Calculated properties

c-BN, B_i, net spin 0 μB at charge +1 and 1 μB at charge 0, in a metastable form at charge 0
functional: DFT (r2SCAN)
ΔQ in the one-dimensional configuration coordinate diagram (+1/0): 0.87 amu^½ Å
peak atomic displacement for the +1/0 charge-state pair: 0.19 Å